DFT results

| crystal | system | method | remark | vibrational frequency in the harmonic approximation [1/cm] |
|---|---|---|---|---|
| α-cristobalite SiO2(101) with 4.9 single silanols per nm² | band of the C-C stretch of CH bonded to two C and Hf (the lower in wavenumber of 2 such; one mode per cell) at the reacting site after the step O-H* + Hf(MeCp)2Me(OMe) → O-Hf(MeCp)Me(OMe)* + MeCpH, 1.6 nm² cell | rev-vdW-DF2 | such values missed their lab check in r2SCAN+rVV10; the product may have lower forms | 1349 |